Simulation summary

r²SCAN+rVV10 gives C2 O5 Rh1 (P2_1/c) a volume of 12 Å³/atom.
r2SCAN meta-GGA gives Mo4 Si1 (R-3c) a net magnetic moment of 0.0 μB/atom.
r2SCAN meta-GGA gives Cs1 Cu1 Hf1 S3 (Pnma) (remark: the crystal is unstable) an energy to give off solid S of 1.55 eV per S atom.
r²SCAN+rVV10 predicts that In1 Sc1 Se3 (R3m) has a formation energy of -1.3 eV/atom.
r2SCAN meta-GGA gives BaHg2(AsO4)2 (P21/c) a theoretical band gap of 2.1 eV.
r2SCAN meta-GGA gives Al10 Ga3 O17 (R-3m) a density of 3.97 g/cm³, an energy above competing phases of 117 meV/atom, a cohesive energy of 5.96 eV/atom and a states at Fermi level of 0.03 per eV per atom.
DFT (PBEsol) gives the (21-1) surface of Fe3Ni2 (C2/m) a surface energy of 2.5 J/m2.
When Co1 F3 (R-3c) is measured, the formation enthalpy is -790 kJ/mol (298 K). HSE06 hybrid DFT gives Co1 F3 (C2/m) a formation energy of -2.2 eV/atom.